{"formula": "scission of surface-bound SiH₃SiH₂SiH₂ into surface-bound SiH₃SiH₂ and SiH₂ on the Ni/Si termination of NiSi(111)", "xc": "rev-vdW-DF2", "remark": "the surface itself rearranges", "transition-state Si–Si bond length for the bond being broken [Å]": 3.01, "imaginary frequency of the transition state (magnitude, rigid slab) [cm^-1]": 64, "q_Bader(ads) at the TS [e]": 0.30, "ZPE correction to the forward barrier [eV]": -0.04}
{"formula": "the reaction SiH3SiH* → SiH3* + SiH* on Si-terminated NiSi2(111)", "xc": "rev-vdW-DF2", "transition-state Si–Si bond length for the bond being broken [Å]": 2.67, "imaginary frequency of the transition state (magnitude, rigid slab) [cm^-1]": 124, "q_Bader(ads) at the TS [e]": 0.12, "ZPE correction to the forward barrier [eV]": -0.04}
{"formula": "reaction Si2* → 2 Si* on Si-terminated NbSi2(10-12)", "xc": "rev-vdW-DF2", "remark": "the saddle has no imaginary mode on a rigid slab", "transition-state Si–Si bond length for the bond being broken [Å]": 3.53, "q_Bader(ads) at the TS [e]": -0.33, "ZPE correction to the forward barrier [eV]": -0.02}
{"formula": "dissociation of adsorbed SiCl₂SiCl₃ into adsorbed SiCl₃ and SiCl₂ on Si-terminated hexagonal MoSi₂(101̄1)", "xc": "rev-vdW-DF2", "transition-state Si–Si bond length for the bond being broken [Å]": 2.80, "imaginary frequency of the transition state (magnitude, rigid slab) [cm^-1]": 93, "q_Bader(ads) at the TS [e]": -0.44, "ZPE correction to the forward barrier [eV]": -0.02}
{"formula": "Si₃H₈* → SiH₃SiH₂* + SiH₃* on Si-terminated PtSi(011) (b < a < c)", "xc": "rev-vdW-DF2", "transition-state Si–Si bond length for the bond being broken [Å]": 2.57, "imaginary frequency of the transition state (magnitude, rigid slab) [cm^-1]": 253, "q_Bader(ads) at the TS [e]": 0.07, "ZPE correction to the forward barrier [eV]": -0.05}
{"formula": "SiH₃SiHSiH₃* → SiH₃SiH* + SiH₃* step on Si-terminated RhSi(011), MnP prototype, with b < a < c", "xc": "rev-vdW-DF2", "transition-state Si–Si bond length for the bond being broken [Å]": 3.03, "imaginary frequency of the transition state (magnitude, rigid slab) [cm^-1]": 138, "q_Bader(ads) at the TS [e]": 0.31, "ZPE correction to the forward barrier [eV]": -0.02}
{"formula": "*SiH₃SiH₂SiH₂ → *SiH₃SiH₂ + *SiH₂ on the Si-terminated (101̄2) facet of TaSi₂", "xc": "rev-vdW-DF2", "transition-state Si–Si bond length for the bond being broken [Å]": 2.72, "imaginary frequency of the transition state (magnitude, rigid slab) [cm^-1]": 157, "q_Bader(ads) at the TS [e]": -0.84, "ZPE correction to the forward barrier [eV]": -0.05}
{"formula": "the reaction SiH3SiH2SiH2* → SiH3SiH2* + SiH2* on Si-terminated TiSi(210) (axes b < c < a)", "xc": "rev-vdW-DF2", "transition-state Si–Si bond length for the bond being broken [Å]": 3.42, "imaginary frequency of the transition state (magnitude, rigid slab) [cm^-1]": 96, "q_Bader(ads) at the TS [e]": -0.95, "ZPE correction to the forward barrier [eV]": -0.05}